Simulation summary

At the r2SCAN+U level, Ca1 Co1 Mg30 O32 [P4/mmm] shows a gap slope with pressure of -12.2 meV/GPa, a calculated gap slope with log volume of 2.02 eV and a hydrostatic bulk modulus of 165 GPa.

At the r²SCAN level, As4 Ca3 Co2 Cu2 [P-3m1] shows a mean Bader charge (Ca) of 1.43 e, a mean Bader charge (Co) of 0.32 e, a mean Bader charge (Cu) of -0.16 e and a mean Bader charge (As) of -1.15 e.

According to r2SCAN+U, monophosphate tungsten bronze W4O10(PO4) has a spin polarisation of current of 95 %.

According to r2SCAN shifted to the HSE06 gap, Hf1 Li2 Mg1 S4 [I-4m2] has a calculated onset above band gap of 1.00 eV, an onset of direct absorption at 10 per μm of 3.32 eV, a direct absorption at 589 nm of 0.48 per μm and an efficiency of an ideal solar cell 0.5 μm thick by direct absorption of 11.3 %.

According to r²SCAN, Mg1 Sc4 Se5 [I4/m] has a states at the Fermi level of 0.54 per eV per atom.

According to r²SCAN, C1 Er2 N2 O2 [P-3m1] has a field gradient Vzz (C) of -4.24 ×10²¹ V/m², a field gradient's asymmetry (C) of 0.00, a field gradient Vzz (O) of -0.73 ×10²¹ V/m², a field gradient's asymmetry (O) of 0.00, a quadrupole coupling size (O) of 0.450 MHz and a highest NQR line (O) of 0.135 MHz.

According to r2SCAN+rVV10, C5H6O6U [P2_1/c] has a bulk modulus of 21 GPa.

According to r²SCAN, Ag1 Br4 Li2 Rb1 [I-42m] has a r2SCAN gap without the coupling of 3.62 eV.